Calculated properties

Q: What does HSE06 give for the (110) surface of tetragonal ordered Hf<sub>0.5</sub>Ti<sub>1.5</sub>Pd [P4mm] (6.6 Å thick) (remark: doubtful: it includes the strain energy of another functional's geometry)?
A: The specific surface energy is 2.05 J m-2.

Q: What does DD-r²SCANH give for the neutral point defect Va<sub>Ni</sub> in rhombohedral NiCdF<sub>6</sub> [R-3] (32-atom supercell)?
A: The calculated widest band gap in the vicinity of the Fermi level is 4.119 eV, the calculated gap between the highest occupied and lowest unoccupied levels is 4.119 eV, the total spin moment per cell is 4 μ_B and the maximum local spin moment is 0.713 μ_B.